According to DFT (r2SCAN), Ba2PdGa10 (I4/mmm) has a K0 of 62 GPa.

At the DFT (r2SCAN) level, Rh4AsP (P4/mmm) shows a mean Bader atomic volume of rhodium of 15.7 Å^3, a mean Bader atomic volume of arsenic of 13.1 Å^3 and a mean Bader atomic volume of phosphorus of 11.9 Å^3.

According to DFT (r2SCAN), LiPaPd2As2 (P-3m1) has a hole eff. mass (ab plane) of 1.4 m₀ and a hole effective mass along the c axis of 2.2 m₀.

According to r2SCAN+U shifted to the HSE06 gap, KAcCoO4 (P21/m) has a direct absorption onset at α = 1 μm⁻¹ of 3.18 eV, a calculated energy difference ΔE (absorption onset minus band gap) of 0.01 eV, a direct absorption onset at α = 10 μm⁻¹ of 3.57 eV, a direct absorption coefficient at 589 nm of 0.00 per μm and an ideal solar cell efficiency η (thickness L = 0.5 μm, direct absorption) of 2.8 %.

At the DFT (r2SCAN) level, MgIn5 (C2/m) shows a L* (CIELAB colour) of 96, an a* value of 0.00, a color parameter b* of 0.00 and a C* value in CIELAB color space of 0.00.

According to DFT (r2SCAN), Ba3Sr3Mg2 (Immm) has an atomic volume of 51 Å³ per atom.

At the r2SCAN+U level, PuCm2O6 (P-3m1) shows a plasma energy ħω_p of 1.20 eV, a vF,rms of 1.51 ×10⁵ m/s, a resistivity–mean free path product (ρλ) of 55.2 ×10⁻¹⁶ Ω m², an ωp,min of 0.17 eV, a maximum plasma frequency of 1.47 eV and an electrical resistivity times electron mean free path (ρ·λ) for transport along the best axis of 37.2 ×10⁻¹⁶ Ω m².

At the r2SCAN+U level, Ba2Co2PaO6 (R-3m) shows an electron mass m* in the basal (ab) plane of 14 m₀ and an effective electron mass in the c direction of 3.9 m₀.